DFT results

r2SCAN ΔSCF on r2SCAN+rVV10 geometries run on AlN(0001), with three F for every four top Al atoms, surface Al atom (bonded to 3 N, and to O of the adsorbate; 1.8 Å below the adsorbate-free surface's top heavy atom; one of 2 alike) beside intact adsorbed MoO2Cl2, coverage 1.00 per nm² (remark: its lab check passed, but had no case like this; the slab has an unscreened polarization field; the slab's own field lowers the top's lines by roughly 0.55 eV against the substrate's; a bond of the surface opens) finished: ΔBE(Al 2p3/2) vs. the substrate peak = 0.18 eV, initial-state contribution to the Al 2p3/2 core-level shift relative to the substrate peak = 0.06 eV
HSE06 ΔSCF on r2SCAN+rVV10 geometries run on silanol-terminated α-quartz SiO2(0001) slab (geminal SiOH: 9.7 nm⁻²), Al atom (in C6H20AlN3; bonded to 3 N, and to O of the surface) of reacted Al(NMe2)3 (turned into C6H20AlN3 (with H2 from the slab, on O)), adsorbate coverage of 0.70 per nm² (remark: not checked against measurements; other products may be lower) finished: core-level Al 2p3/2 binding-energy shift (relative to Al bonded to 3 N in gaseous Al(NMe2)3) = 1.52 eV
HSE06 ΔSCF on r2SCAN+rVV10 geometries run on hydroxylated α-Al2O3 (0001) facet with bridge-bonded OH at a surface concentration of 15.3/nm², Al atom (in AlHO; bonded to O, and to 3 O of the surface) of the adsorbed product of the step (O)2AlCl* + H2O → (O)2Al(OH)* + HCl (earlier: AlCl3 monomer binds at O-H and loses Cl as HCl, then the grafted group loses Cl as HCl to another O-H), adsorbate coverage of 0.73 per nm² (remark: not checked against measurements; the product may have lower forms) finished: EB(Al 2p3/2) − EB(Al 2p3/2 of Al bonded to 3 Cl in gas-phase AlCl3) = -5.22 eV